Simulation summary

formula & system & method & remark & result \\
\hline
adsorbate-free W(110) surface & ordered monolayer of the carboxylic acid C12H24O3 (R-COOH → RCOO* + ½ H2, R = 11-hydroxyundecyl), 2-molecule cell, 4.04 molecules/nm² & rev-vdW-DF2 & a carboxylate has bent over, and binds through its carbon too & average number of bonds to the surface 4 per molecule; avg. bond length, adsorbate C to substrate W 2.49 angstrom \\
bare tetragonal SrTiO3(001), SrO-ended & ordered monolayer of C6H6O (R-OH → RO* + H*, R = phenyl, H* on a surface anion), 3-molecule cell, 4.95 molecules/nm² & rev-vdW-DF2 & - & average number of bonds to the surface 2.33 per molecule; avg. bond length, adsorbate O to substrate Sr 2.54 angstrom; length of the bond between the molecule's carbon atom and the surface strontium atom 3.19 angstrom \\
bare θ-TaN(0001), Ta termination & ordered monolayer of the amine C6H7N (R-NH2 → RNH2*, R = phenyl), 2-molecule cell, 3.84 molecules/nm² & rev-vdW-DF2 & a ring has leant over, and binds through its carbons & average number of bonds to the surface 7 per molecule; avg. bond length, adsorbate C to substrate Ta 2.39 angstrom; avg. bond length, adsorbate N to substrate Ta 2.38 angstrom \\
pristine MgO(100) & ordered monolayer of the carboxylic acid C7H6O2 (R-COOH → RCOO* + H*, R = phenyl, H* on a surface anion), 2-molecule cell, 3.79 molecules/nm² & rev-vdW-DF2 & - & average number of bonds to the surface 2 per molecule; avg. bond length, adsorbate O to substrate Mg 2.06 angstrom \\